{"formula": "Ga4Al3ScS12", "sg": "R3", "xc": "LDA", "remark": "doubtful: it includes the strain energy of another functional's geometry", "energy of formation [eV/atom]": -1.01}
{"formula": "RbCs5Cl6", "sg": "P-3m1", "case": "neutral chlorine-site vacancy (V_Cl) (site 1 of 3), 36-atom cell", "xc": "HSE06", "remark": "doubtful", "net spin moment of the cell [μB]": 1}
{"formula": "Ru2B3", "sg": "P6_3/mmc", "xc": "GGA-PBEsol", "lattice constant a [Å]": 2.891, "lattice constant c [Å]": 12.75, "density [g/cm³]": 8.439, "mean distance to the nearest neighbour [Å]": 2.044, "shortest distance between two atoms [Å]": 1.844, "experiment": "a = 2.905, c = 12.81 Å (hexagonal), density = 8.32 g/cm³ (hexagonal, theoretical density)"}
{"formula": "ordered Hf0.5Zr0.5N (11-20)", "sg": "P-6m2", "case": "7.9 Å film", "xc": "revPBE", "density of states within about 0.2 eV of the Fermi level [states/eV per atom]": 0.529}
{"formula": "CdI2-type hafnium(IV) sulfide", "case": "free-standing 2D crystal, 4 layers", "xc": "r²SCAN+D3(BJ)", "ionization energy [eV]": 6.67}
{"formula": "sinoite (disilicon dinitride oxide)", "case": "(010)-oriented surface, 11.0 Å film", "xc": "HSE06", "ionization energy [eV]": 7.52}
{"formula": "Ga5W2 (100)", "sg": "P4/mbm", "case": "9.1 Å film", "xc": "GGA-PBEsol", "work function [eV]": 4.52}
{"formula": "Al6CoIr5 (010)", "sg": "Cmmm", "case": "19.1 Å film", "xc": "r²SCAN", "remark": "doubtful: it includes the strain energy of another functional's geometry", "surface energy [J/m2]": 2.08}
{"formula": "CaBGeP (100)", "sg": "P4/nmm", "case": "8.0 Å film", "xc": "GGA-PBEsol", "mean distance to the nearest neighbour [Å]": 2.189, "distance between the film's outermost nuclei [Å]": 6.368, "shortest distance between two atoms [Å]": 1.818}
{"formula": "nickel diantimonide", "case": "(100)-oriented film, about 10 Å thick, with P for the outermost Sb", "xc": "GGA-PBE", "mean distance to the nearest neighbour [Å]": 2.390, "height between the outermost atoms [Å]": 9.028, "distance from a replaced site to the nearest atom of the rest of the film [Å]": 2.125}
{"formula": "CuPdGe4", "sg": "R-3m", "xc": "GGA-PBE", "density [g/cm³]": 7.043, "mean distance to the nearest neighbour [Å]": 2.571, "lattice constant a [Å]": 4.306, "lattice constant c [Å]": 20.28, "mean distance from Ge to its 4 nearest neighbours [Å]": 2.604}
{"formula": "ordered Ge0.25Si0.75", "sg": "P-4m2", "case": "phosphorus dopant on a germanium site (P_Ge), 1 in 8", "xc": "GFN1-xTB (tight binding)", "theoretical gap between filled and empty levels [eV]": 0.000}
{"formula": "InGa2PAs2 (100)", "sg": "I-4m2", "case": "4.0 Å film", "xc": "GGA-PBE", "ionization energy [eV]": 4.97}
{"formula": "chalcopyrite cadmium germanium diarsenide (110)", "case": "8.4 Å film", "xc": "GGA-PBEsol", "surface energy [J/m2]": 0.57}
{"formula": "ordered SnS0.5Se1.5", "sg": "Pc", "case": "free-standing 2D crystal, 1 layer", "xc": "r²SCAN+D3(BJ)", "remark": "doubtful", "ionization energy [eV]": 6.40}
{"formula": "ordered Cd0.5Hg0.5Cl2", "sg": "C2/m", "case": "free-standing 2D crystal, 1 layer", "xc": "PBE+D3(BJ)", "electron affinity [eV]": 4.93}
{"formula": "PdTeSe", "sg": "P3m1", "case": "neutral palladium-site vacancy (V_Pd), 27-atom cell, from the pure elements", "xc": "r²SCAN", "remark": "doubtful: it includes the strain energy of another functional's geometry", "defect formation energy [eV]": 1.54}
{"formula": "Sn3Mn6YSiGe2", "sg": "P-6m2", "xc": "MACE-MPA-0 (machine-learned potential)", "transverse speed of sound in a polycrystal [km/s]": 3.099, "elastic Debye temperature [K]": 402.7}
{"formula": "rock-salt yttrium monobismuthide", "xc": "GGA-PBE", "volume [Å³/atom]": 31.6}
{"formula": "Ga3AlN4", "sg": "Cm", "xc": "GGA-PBE", "theoretical band gap [eV]": 2.66, "experiment": "Al0.25Ga0.75N (alloy): optical gap = 4.2 eV (film, nanostructure, 10 K, approximate absorption edge, waveguide layer in GaN quantum dot heterostructure, photoluminescence excitation)"}
{"formula": "La4SeSO12", "sg": "C2", "xc": "GGA-PBEsol", "mean electron mass [m_e]": 1.18}
{"formula": "Co2ZrSi2", "sg": "I4/mmm", "case": "(100) surface, 5.6 Å film", "xc": "PW91", "remark": "doubtful: it includes the strain energy of another functional's geometry", "surface energy [J/m2]": 2.51}
{"formula": "Al2SeS", "sg": "R3m", "case": "sheet, 3 layers", "xc": "HSE03", "remark": "doubtful", "electron affinity [eV]": 3.94}
{"formula": "AlN", "sg": "F-43m", "case": "Cd substituting for Al, 1 in 27", "xc": "PET-OMat-S (machine-learned potential)", "substitution energy [eV]": 5.45}
{"formula": "GaSc2N3 (010)", "sg": "Immm", "case": "6.7 Å film", "xc": "WC", "remark": "doubtful: it includes the strain energy of another functional's geometry", "surface energy [J/m2]": 1.11}
{"formula": "NbHfC2 (110)", "sg": "P4/mmm", "case": "6.9 Å film", "xc": "GGA-PBE", "mean distance to the nearest neighbour [Å]": 2.221, "distance between the film's outermost nuclei [Å]": 4.610, "shortest distance between two atoms [Å]": 2.105}
{"formula": "SiCO4", "sg": "C222_1", "xc": "optB88-vdW", "theoretical band gap [eV]": 6.47}
{"formula": "ordered Ga0.5Al0.5P (11-20)", "sg": "P3m1", "case": "3.8 Å film", "xc": "PBE+D3(BJ)", "ionization energy [eV]": 5.74}
{"formula": "TaHfN2 (11-20)", "sg": "P-6m2", "case": "4.6 Å film", "xc": "GGA-PBE", "mean distance to the nearest neighbour [Å]": 2.046, "distance between the film's outermost nuclei [Å]": 2.971, "shortest distance between two atoms [Å]": 1.983}
{"formula": "ordered CoGe0.5Si0.5", "sg": "P2_1", "case": "neutral nitrogen interstitial (N_i), 32-atom cell, from the pure elements", "xc": "GGA-PBEsol", "defect formation energy [eV]": 2.29}
{"formula": "In6Se5S", "sg": "Cm", "xc": "SevenNet-0+D3(BJ) (machine-learned potential)", "energy of formation [eV/atom]": -0.52}
{"formula": "ordered Ga0.5Al0.5N (11-20)", "sg": "P3m1", "case": "6.3 Å film", "xc": "HSE06@PBE", "theoretical smallest direct gap [eV]": 3.405}